Calculations on tetragonal GdNi4As2(100) surface (P4_2/mnm) (7.2 Å thick) with DFT-PBEsol yield a work function of 4.66 eV.
Calculations on orthorhombic ZrCoSi(010) surface (Pnma) (7.6 Å thick) with SG4 yield a work function of 4.15 eV.
With DFT-r2SCAN, we obtain for tetragonal La2Pd2Sn(100) surface (P4/mbm) (11.7 Å thick) a work function of 2.55 eV.
With DFT-HSE06, we obtain for the (001) surface of ScW (P4/nmm) (7.5 Å film) a work function of 2.97 eV.
With DFT-PBEsol, we obtain for the (11-20) surface of NiAs-type AlP (P63/mmc) (10.7 Å film) a work function of 5.50 eV.
Calculations on orthorhombic TaNbMoP3(010) surface (Amm2) (6.5 Å thick) with DFT-r2SCAN (remark: doubtful: the cells may differ in a second way, such as a distortion that only some of them made, so their differences needn't come from the stated change) yield a work function of 4.30 eV.
With DFT-r2SCAN, we obtain for tetragonal LaYInGa(110) surface (P4mm) (5.2 Å thick) a work function of 3.03 eV.
Calculations on cubic ZrN(001) surface (9.1 Å thick) with AM05 yield a work function of 1.90 eV. Measurements on ZrN (Fm-3m) find a work function of 3.9 eV.